{"compound": "SnGe9Si6", "space_group": "No. 160", "system": "neutral silicon vacancy (VSi) (site 1 of 6), 48-atom cell, from the pure elements", "method": "hybrid DFT (HSE06)", "remark": "doubtful: it includes the strain energy of another functional's geometry", "formation energy [eV]": 3.25}
{"compound": "InGa4AsSb4", "space_group": "No. 8", "system": "neutral arsenic on the gallium site (AsGa) (site 4 of 4), 30-atom cell, from the pure elements", "method": "DFT (r2SCAN)", "remark": "doubtful", "formation energy [eV]": 1.49}
{"compound": "BaSrSi", "space_group": "F-43m", "system": "neutral Sr vacancy, 24-atom cell, from the pure elements", "method": "DFT-LDA", "remark": "doubtful", "formation energy [eV]": 2.14}
{"compound": "La2YPt2", "space_group": "No. 127", "system": "neutral oxygen in an interstitial position (O_i), 30-atom cell, from the pure elements", "method": "DFT (PBEsol)", "formation energy [eV]": -5.59}
{"compound": "Sr3SSe2", "space_group": "No. 164", "system": "neutral sulfur interstitial (S_i), 24-atom cell, from the pure elements", "method": "hybrid DFT (HSE06)", "formation energy [eV]": 1.35}
{"compound": "AgIn3", "space_group": "Pm-3m", "system": "neutral Ag-on-In antisite (8-fold site), 24-atom cell, In-rich", "method": "r²SCAN-L", "remark": "doubtful: it includes the strain energy of another functional's geometry", "formation energy [eV]": -0.28}
{"compound": "InGa3Al3Sb7", "space_group": "No. 44", "system": "neutral gallium vacancy (VGa) (site 1 of 3), 28-atom cell, from the pure elements", "method": "DFT (r2SCAN)", "formation energy [eV]": 2.77}
{"compound": "ScBi3O6", "space_group": "No. 14", "system": "neutral scandium vacancy (VSc), 40-atom cell, from the pure elements", "method": "DFT (r2SCAN)", "formation energy [eV]": 10.52}